{"compound": "Ga3PAsSb", "space_group": "P3m1", "method": "PET-OMAD-S (machine-learned potential)", "remark": "without LO-TO splitting", "highest optical phonon frequency at Γ [cm-1]": 338}
{"compound": "Sb", "system": "(0001) film, about 15 Å thick, with Bi for the outermost Sb", "method": "DFT-PBEsol", "E_vac − EF [eV]": 3.73}
{"compound": "CuCrAsBr(11-20)", "space_group": "R3m", "system": "5.6 Å film", "method": "DFT-PBE", "ionization potential [eV]": 3.96}
{"compound": "YInZn2Si2N6", "space_group": "P1", "method": "revPBE", "electron effective mass [m₀]": 0.26}
{"compound": "rutile hafnium oxide", "space_group": "P42/mnm", "system": "N atom occupying an O lattice site (N_O), 1 in 16", "method": "DFT (r2SCAN)", "total magnetization of the cell [μ_B]": 1, "maximum spin magnetic moment on a single atom [μ_B]": 0.547}
{"compound": "NaLiAg8Cl10", "space_group": "P-1", "method": "GFN1-xTB (tight binding)", "remark": "doubtful: it relaxed to a cell whose proportions differ from the given one's by over 8%", "compression modulus [GPa]": 48}
{"compound": "In4Sb3P", "space_group": "P-43m", "method": "DFT-PBE", "calculated Eg [eV]": 0.00}
{"compound": "LiFeAs", "space_group": "P4/nmm", "system": "neutral Fe vacancy, 24-atom cell, from the pure elements", "method": "DFT-PBEsol", "formation energy [eV]": 0.97}
{"compound": "MgCdSe2(11-20)", "space_group": "P3m1", "system": "4.3 Å film", "method": "DFT-PBE", "EA [eV]": 3.59}
{"compound": "Ga2SeS", "space_group": "R3m", "system": "nanosheet, 2 layers", "method": "HSE06@PBE", "remark": "doubtful", "ionization potential [eV]": 6.42}
{"compound": "germanium (Ge)", "system": "(110) surface plane, 4.0 Å film, hydrogen-capped", "method": "DFT-PBE", "excess energy per unit surface area vs. the bulk and free H2 molecules [J/m²]": 0.326}
{"compound": "InCr3O4Cl4", "space_group": "Pmm2", "system": "nanosheet, 1 layer", "method": "rVV10", "maximum spin magnetic moment on a single atom [μ_B]": 2.420}
{"compound": "MgPb2O3", "space_group": "P4mm", "method": "rev-vdW-DF2", "length of lattice vector a [angstrom]": 4.008}
{"compound": "tetragonal lanthanum vanadate(110)", "space_group": "I41/amd", "system": "5.3 Å film", "method": "DFT (LDA)", "ionization potential [eV]": 7.34}
{"compound": "ferroelectric lithium tantalate", "method": "PW91", "Γ-point frequency of the computational cell's topmost phonon branch [cm-1]": 890.9}
{"compound": "Sr4Sn2BiSbP4", "space_group": "I4mm", "method": "r2SCAN+SOC", "ΔEf [eV atom⁻¹]": -0.84}
{"compound": "TaNbAsP(010)", "space_group": "Imm2", "system": "3.4 Å film", "method": "DFT-PBE", "remark": "doubtful: it includes the strain energy of another functional's geometry", "E_surf [J/m²]": 1.80}
{"compound": "W3MoSi8", "space_group": "P2/m", "system": "neutral vacancy on the W sublattice (V_W) (site 1 of 2), 24-atom cell, from the pure elements", "method": "DFT-PBE", "formation energy [eV]": 3.11}
{"compound": "In2SeS", "space_group": "Cm", "system": "nanosheet, 1 layer", "method": "PBEsol+D3(BJ)", "remark": "doubtful", "EA [eV]": 4.35}
{"compound": "NbZrO4", "space_group": "P-4m2", "system": "neutral Nb interstitial, under -2.4% of biaxial strain in the (001) plane, 24-atom cell", "method": "DFT (LDA)", "density of electronic states g(E) within roughly 0.4 eV on either side of the Fermi level [states/eV per atom]": 0.496}
{"compound": "InAl2P3", "space_group": "P3m1", "system": "Sn atom occupying an Al lattice site (Sn_Al) (site 1 of 2), 1 in 8", "method": "DFT (r2SCAN)", "length of lattice vector a [angstrom]": 4.001, "c-axis length [angstrom]": 9.777, "doped-site bond distance d_avg, averaged over the 4 nearest neighbours [angstrom]": 2.570, "lattice volume change on a per-atom basis [%]": 2.083}
{"compound": "TiGeSi", "space_group": "F222", "system": "(110) surface, 6.3 Å film", "method": "DFT (LDA)", "calculated Eg [eV]": 0.00}
{"compound": "PdCd3(111)", "space_group": "Pm-3m", "system": "4.8 Å film", "method": "vdW-DF-cx", "remark": "doubtful", "density of electronic states g(E) within roughly 0.2 eV on either side of the Fermi level [states/eV per atom]": 0.312}
{"compound": "Y3Au2(100)", "space_group": "P4/mbm", "system": "12.1 Å film", "method": "DFT-PBEsol", "E_vac − EF [eV]": 3.54}